1. ruthenium metal (P6_3/mmc), ordered Si-for-Ru substitution (1 per 16 Ru sites), Ru15Si (P-6m2), uncharged cell, stretched in the [0001] direction with all other strains free to relax: r2SCAN meta-GGA (remark: not checked against measurements; run without spin, though a magnetic state lies lower at the highest stress; earlier instabilities weren't tested; the pure host has one before its peak) ideal tensile strength (first maximum of the true stress) 36.6 GPa, nominal tensile strain at the stress maximum 11.2 %, change in ideal tensile strength relative to the pure host -19.6 %
2. tungsten (Im-3m), ordered Sb-for-W substitution (1 per 16 W sites), uncharged W15Sb ordered cell, symmetry Pm-3m, pulled along [100] under uniaxial stress: DFT (PBEsol) (remark: not checked against measurements; earlier instabilities weren't tested) ideal tensile strength (first maximum of the true stress) 22.8 GPa, nominal tensile strain at the stress maximum 13.9 %, change in ideal tensile strength relative to the pure host -23.7 %
3. titanium mononitride (Fm-3m), ordered Cu-for-Ti substitution (1 per 8 Ti sites), Ti7CuN8 (R3m), uncharged cell, stretched in the [100] direction with all other strains free to relax: r2SCAN meta-GGA (remark: not checked against measurements; the cell distorts with no load, and only one orientation of that was followed; earlier instabilities weren't tested; the pure host has one before its peak) ideal tensile strength (first maximum of the true stress) 18.8 GPa, nominal tensile strain at the stress maximum 8.8 %, change in ideal tensile strength relative to the pure host -44.6 %
4. cubic gallium antimonide (F-43m), [221] tensile deformation with full transverse and shear relaxation: r2SCAN meta-GGA (remark: this method missed its lab check) ideal tensile strength (first maximum of the true stress) 9.79 GPa, theoretical strength as a fraction of the modulus of elasticity E 0.102
5. A1 (fcc) Ir as an ideal crystal, T = 0 K, uniaxial strain along the (210) normal, lateral lattice fixed and shear held at zero, smallest cell, slip excluded: r2SCAN meta-GGA (remark: not checked against measurements) ideal tensile strength (maximum normal stress) 48.3 GPa
6. SiC (P63mc), wurtzite structure, in tension along [0001], other stresses relaxed: HSE06 on r2SCAN geometries (remark: the same calculation in r2SCAN missed its lab check) tensile σ_ideal (estimated at r2SCAN ε_peak) 51.1 GPa
7. cubic scandium mononitride (Fm-3m), [100] tensile deformation with full transverse and shear relaxation: HSE06 on r2SCAN geometries (remark: the same calculation in r2SCAN missed its lab check; in r2SCAN an instability sets in before the peak) tensile σ_ideal (estimated at r2SCAN ε_peak) 23.4 GPa
8. cubic indium(III) arsenide (F-43m), constant hydrostatic P = −2 GPa, tension ∥ [100], other σ_ij relaxed, σ and ε referenced to the state under P alone: r2SCAN meta-GGA (remark: not checked against measurements) ideal tensile strength (first maximum of the true stress) 14.1 GPa, nominal tensile strain at the stress maximum 35 %